Computed values

| Compound | Space group | Theory | Result |
|---|---|---|---|
| trigonal Zn2CsRbAs2 | P-3m1, trigonal | PBE0 | volume per atom 30.0 A^3/atom |
| monoclinic AlB3P3As | Pm, monoclinic | DFT-PBEsol | bulk modulus B_0 129 GPa |
| hexagonal LaBa3 | P-6m2, hexagonal | DFT-r2SCAN | intrinsic resistivity at 300 K 124.2 micro-ohm cm |
| tetragonal AuNb4 | I4/m, tetragonal | PET-OMAD-S (machine-learned potential) | elastic stiffness c44 54.53 GPa; Poisson's ratio from the Hill-averaged bulk and shear moduli 0.368; longitudinal sound speed in the polycrystalline material 4.606 km/s; polycrystalline transverse sound velocity 2.106 km/s; θ_D from the mean sound velocity 272.9 K |